According to r2SCAN+rVV10, a substrate-free ultrathin film of anatase-type TiO2 (parent space group I41/amd, (100) orientation, 8 cation layers) (2×1 cell, with 4 NH3 taken up on each face per 72 Å² cell) (remark: not checked against measurements) has an ECoN in cation layer 1 from the surface (mean of both sides) of 5.2, an ECoN in cation layer 2 from the surface (mean of both sides) of 5.8, an ECoN in cation layer 3 from the surface (mean of both sides) of 5.9 and an ECoN in cation layer 4 from the surface (mean of both sides) of 6.0.